DFT results

[DFT (r2SCAN)] Ni2Pd3Au (P4/mmm): μ_Ni = 1.02 μB
[r2SCAN+U] AgNiF4 (Cmmm): μ_Ag = -0.54 μB, μ_Ni = 1.67 μB
[DFT (r2SCAN)] ordered YMg0.5Zn0.5 (P4/mmm): μ_Y = 0.05 μB
[DFT (r2SCAN)] MnFe3Ni6 (P21/m): μ_Mn = 3.54 μB
[DFT (r2SCAN)] PuP4O12 (P-1): μ_Pu = 3.60 μB
[DFT (r2SCAN)] Ba2PtInO6 (Fm-3m): μ_Pt = 0.32 μB, μ_O = 0.09 μB
[DFT (r2SCAN)] Ba2YPdO6 (Fm-3m): μ_Pd = 0.31 μB, μ_O = 0.10 μB
[r2SCAN+rVV10] C8H13CuN5O7 (P-1): μ_Cu = 0.70 μB
[DFT (r2SCAN)] VCoNiGa (I-4m2): μ_V = 1.01 μB, μ_Co = 1.36 μB, μ_Ni = 0.62 μB
[r2SCAN+rVV10] C14H28MnN2O12S2 (P-1): μ_Mn = 4.24 μB
[DFT (r2SCAN)] Sc3Zr3FeSb2 (P-62m): μ_Sc = 0.15 μB, μ_Fe = 2.22 μB
[DFT (r2SCAN)] CoNi5 (Amm2): μ_Co = 2.06 μB
[DFT (r2SCAN)] NiRhCuZn (F-43m): μ_Ni = 0.47 μB, μ_Rh = 0.22 μB
[DFT (r2SCAN)] EuMg2Si2 (I4/mmm): μ_Eu = 6.87 μB
[r2SCAN+U+rVV10] serpentine Ni3Ge2O5(OH)4 (P31m): μ_Ni = 1.71 μB
[DFT (r2SCAN)] RbPtTeO6 (P312): μ_Pt = 0.30 μB